{"compound": "Ag4NiMg5", "space_group": "P4/mmm, no. 123", "method": "DFT (r2SCAN)", "bulk modulus [GPa]": 75}